{"formula": "fluorite-type PtAl2", "sg": "Fm-3m, #225", "case": "(110) facet, film 12.6 angstroms in thickness", "xc": "PW91", "remark": "doubtful: it includes the strain energy of another functional's geometry", "surface energy [J/m²]": 1.29}